Computed values

We ran r2SCAN meta-GGA on intergranular silicon diffusion along the Σ3(111)[1-10] symmetrical tilt boundary in fcc iridium (remark: this method missed its lab check) and found that its energy of the substitutional Si above the most stable state of Si there is 0.00 eV and its energy of the pair of substitutional Si and a vacancy on Ir sites above the most stable state of Si there is 1.18 eV.
When Si diffusion along the coincidence interface of W(001) with TiN(001) (matched at 8:9 surface cells, rotated by 45°, TiN strained by -0.2% and -0.2%) is calculated with RPBE (remark: the same calculation in r2SCAN missed its lab check; an idealized interface), the energy of the substitutional Si above the most stable state of Si there is 0.02 eV, the energy of the pair of substitutional Si and a vacancy on W sites above the most stable state of Si there is 0.56 eV and the energy of the Si interstitial or interstitialcy above the most stable state of Si there is 0.00 eV.
We ran DFT (PBEsol) on intragranular diffusion of Si in bulk Al (remark: the same calculation in r2SCAN missed its lab check) and found that its energy of the substitutional Si above the most stable state of Si there is 0.00 eV and its energy of the pair of substitutional Si and a vacancy on Al sites above the most stable state of Si there is 0.71 eV.